Q: What does r2SCAN give for Ba4Nb3O10 (I4/mmm)?
A: The dip position in the reflection spectrum is 570 nm and the reflectivity at the dip is 1 %.

Task: estimate the r2SCAN result for Ba2 C4 N4 O4 (P1̄) (at 300 kelvin).
Answer: lattice thermal conductivity along [010] 1.3 W/(m K) and κ_lat (c axis) 0.75 W/(m K)